| Formula | System | Functional | Remark | Result |
|---|---|---|---|---|
| single Ti atom on freestanding 1T-TiS₂ monolayer with one S vacancy in the top S layer | binding site reached from above, in-plane periodic sheet, 47 atoms per cell excluding the adatom | r2SCAN+rVV10 | - | work function of the face carrying the atom 5.29 eV |
| unsupported 8-cation-layer Hf₀.₅Zr₀.₅O₂ (1̄01) slab cleaved from the monoclinic P21/c phase | alternating planes of hafnium and zirconium, subjected to a biaxial strain of -3%, pristine surfaces | one-shot HSE06 on r2SCAN+rVV10 orbitals and geometries | not checked against measurements; the k-mesh can miss a band edge | E_vac − E_VBM averaged over both surfaces 7.42 eV; mean electron affinity of the two faces 2.00 eV; calculated energy gap (counting any surface states) 5.4 eV |
| substitutional Ni on the Al site of the Σ9(221)[11̄0] symmetric tilt grain boundary in CsCl-type NiAl | segregant areal density 1.35 nm^-2 | DFT (PBEsol) | not checked against measurements; a lower structure may exist | most-stable-site segregation energy, bulk NiAl same-site reference, negative when bound -0.26 eV |
| the gas-phase dissociation Ta(NMe2)3 → Ta(NMe2)2 + NMe2 | - | r2SCAN-D4//ωB97X-D3(BJ) | not checked against measurements | 0 K bond dissociation energy 3.66 eV |